HfZrSnSeS5, nanosheet by DFT-PBEsol => mixing enthalpy ΔH_mix with respect to HfZrSnSe6 and HfZrSnS6 in the same 2D structure 9.286 meV per atom